Compound & Symmetry & Theory & Result \\
\hline
Ti$_{2}$NbO$_{4}$ & I4/mmm & GGA-PBEsol & formation energy -2.6 eV/atom \\
Ag$_{3}$AsI$_{6}$ & R3 & HSE06 & computed band gap 2.4 eV \\
BaHf(BO$_{3}$)$_{2}$ & R-3 & HSE06 & computed least direct gap 6.61 eV \\
tetragonal Ni2CuCdN & #123 & r²SCAN & density 8.91 g/cm³; energy above competing phases 61 meV/atom; cohesive energy 3.82 eV/atom; states at Fermi level 0.28 per eV per atom \\